interstitial H near SiO2-covered polar faces of GaN (4.8 Å into the GaN from interface 2, the N face, (000-1), of GaN against SiO2, bonded to 1 N at charge +1, bonded to 3 Ga at charge -1, Fermi level at the VBM of GaN, against H2 molecules) was studied in r²SCAN (remark: one site in one model; not checked against measurements), where its ΔH_f (q = +1) equals -0.10 eV, its ΔH_f (q = 0) equals 2.90 eV and its ΔH_f (q = -1) equals 4.35 eV. adsorbed C2H5 on Me-amd-precovered (2.5 nm⁻²) Ir(111) (1.61 nm² cell, Me-amd: N,N'-dimethylacetamidinate) was studied in RPBE//rev-vdW-DF2 (remark: the same calculation in rev-vdW-DF2 missed its lab check on clean surfaces), where its E_form using CH4 gas and H2 gas as references equals 2.01 eV. CH3NC(CH2)NCH2 on Al/Cu-terminated η2-CuAl(001) (axis setting b < c < a) was studied in rev-vdW-DF2 (remark: this method missed its lab check), where its formation energy referenced to gas-phase CH4, NH3 and H2 equals 3.47 eV. Within r²SCAN, an interstitial O2 molecule in amorphous In-Ga oxide (In:Ga = 3:1) (at a site beside a void where it rests at charge 0 as a triplet O2 molecule, with O bonded to no metal, and O bonded to no metal, Fermi level at the conduction band minimum, against O2 gas) (remark: a learned potential made the glass; not checked against measurements, and a related check on crystals missed; without dispersion; one site in one model) is found to have a charged-state formation energy (q = 0) of 1.19 eV, a charged-state formation energy (q = -1) of 0.99 eV and a charged-state formation energy (q = -2) of 0.87 eV. Within optB88-vdW//rev-vdW-DF2, TaCp(CO)3 adsorbed on N-terminated ε-TaN(10-11) (remark: the same calculation in rev-vdW-DF2 missed its lab check; some starts fell apart, so it may be short-lived) is found to have an E_f (vs. Ta(s), CH4(g), H2O(g), H2(g)) of 5.72 eV. Within HISS, H interstitial near the interface between Al2O3 and In-terminated InAs(001) (1.0 Å into the InAs from interface 2, the lower cation-terminated (001) face of InAs against Al2O3, bonded to 1 O at charge +1, bonded to 1 In at charge -1, Fermi level at the VBM of InAs, against H2 molecules) (remark: one site in one model; not converged with the cell's size; not checked against measurements) is found to have a ΔH_f (q = +1) of -1.54 eV. CH3CNCH2 adsorbed on Ni/Si-terminated NiSi(010) (axes b < a < c) was studied in r2SCAN+rVV10//rev-vdW-DF2 (remark: the same calculation in rev-vdW-DF2 missed its lab check), where its formation energy referenced to gas-phase CH4, NH3 and H2 equals 2.53 eV. Within HSE06, N_O near the Al2O3/Al0.25Ga0.75N(0001) interface (4.7 Å into the amorphous Al2O3 from interface 1, the Ga face, (0001), of Al0.25Ga0.75N against Al2O3, at a site bonded to 3 Al, Fermi level at the VBM of Al0.25Ga0.75N, against N2 molecules and O2 molecules) (remark: one site in one model; includes a wider rearrangement of the stack; not checked against measurements) is found to have a ΔH_f (q = +3) of 3.58 eV, a ΔH_f (q = +2) of 3.06 eV and a ΔH_f (q = +1) of 4.50 eV.